Si-H-terminated α-cristobalite SiO2(101) (4.9 groups/nm²), tricarbonyl(trimethylenemethane)ruthenium adsorbed, 1.63 nm² supercell, gas pressure 10 Pa by transition-state theory on HSE06-D3(BJ)//r²SCAN+rVV10 (remark: not checked against measurements) => log10 of the equilibrium fractional coverage by the intact molecule, ignoring reactions (250 °C) -9.0
a-HfO2 with a surface OH coverage of 6.7 per nm², (cyclopentadienyl)tris(dimethylamido)hafnium adsorbed on a full inhibitor layer of butyltrihydroxysilane (bound by Si(nBu)(OH)3 + OH* → SiC4H11O3* + H2O; 4.2 per nm²), 1.19 nm² supercell, gas pressure 10 Pa by transition-state theory on HSE06-D3(BJ)//r²SCAN+rVV10 (remark: not checked against measurements; one patch of a glass that a learned potential made; the reference layer relaxed to a lower form; with estimated vibrations) => log10 of the equilibrium fractional coverage by the intact molecule, ignoring reactions (250 °C) -8.7
bare (110) face of tungsten, CF3C2H4SH adsorbed, 1.13 nm² supercell, gas pressure 10 Pa by transition-state theory on optB88-vdW//r²SCAN+rVV10 (remark: not checked against measurements) => log10 of the equilibrium fractional coverage by the intact molecule, ignoring reactions (250 °C) -0.1
amorphous Si3N4 with 4.3 NH2 and 4.3 NH per nm², bis(cyclopentadienyl)dimethylhafnium adsorbed on a full inhibitor layer of acetylacetone (enol) (bound by Hacac + NH2* → C5H7O2* + NH3; 3.4 per nm²), less one molecule per cell,, 1.16 nm² cell, gas at 10 Pa by transition-state theory on HSE06-D3(BJ)//r²SCAN+rVV10 (remark: not checked against measurements; one patch of a glass that a learned potential made; the slab has a lower form; with estimated vibrations) => log10 of the equilibrium fractional coverage by the intact molecule, ignoring reactions (250 °C) -7.1
bare (0001) face of ruthenium, bis(ethylcyclopentadienyl)ruthenium adsorbed on a full inhibitor layer of (dimethylamino)trimethylsilane (bound by SiMe3(NMe2) → SiC5H14N* + ½ H2; 1.9 per nm²), less one molecule per cell,, 1.57 nm² supercell, gas pressure 10 Pa by transition-state theory on rev-vdW-DF2//r²SCAN+rVV10 (remark: not checked against measurements; with estimated vibrations) => log10 of the equilibrium fractional coverage by the intact molecule, ignoring reactions (250 °C) -5.9
bare (111) face of copper, tetrakis(dimethylamido)hafnium adsorbed on a full inhibitor layer of (dimethylamino)dimethyl(octyl)silane (bound by SiMe2(nOct)(NMe2) → SiC12H28N* + ½ H2; 1.3 per nm²), less one molecule per cell,, 1.48 nm² supercell, gas pressure 10 Pa by transition-state theory on optB88-vdW//r²SCAN+rVV10 (remark: not checked against measurements; with estimated vibrations) => log10 of the equilibrium fractional coverage by the intact molecule, ignoring reactions (250 °C) -3.7
dimerized Si(100)-(2×1) surface saturated with one H atom per dimer atom, bis(cyclopentadienyl)ruthenium adsorbed, 1.18 nm² supercell, gas pressure 10 Pa by transition-state theory on ωB97M-V//r²SCAN+rVV10 (remark: not checked against measurements) => log10 of the equilibrium fractional coverage by the intact molecule, ignoring reactions (250 °C) -6.7
clean TiN(100), tricarbonyl(2,3-dimethylbutadiene)ruthenium adsorbed on a full inhibitor layer of acetylacetone (enol) (bound by Hacac → C5H7O2* + ½ H2; 3.4 per nm²), 1.78 nm² supercell, gas pressure 10 Pa by transition-state theory on r²SCAN+rVV10 (remark: not checked against measurements; its electronic state is in doubt; with estimated vibrations) => log10 of the equilibrium fractional coverage by the intact molecule, ignoring reactions (250 °C) -10.5
a-Al2O3 with a surface OH coverage of 7.2 per nm², tricarbonyl(cycloheptatriene)molybdenum adsorbed on a full inhibitor layer of (dimethylamino)trimethylsilane (bound by SiMe3(NMe2) + H* → SiC3H9* + C2H7N; 2.7 per nm²), 1.11 nm² supercell, gas pressure 10 Pa by transition-state theory on r²SCAN+rVV10 (remark: not checked against measurements; one patch of a glass that a learned potential made; the slab has a lower form; with estimated vibrations) => log10 of the equilibrium fractional coverage by the intact molecule, ignoring reactions (250 °C) -6.9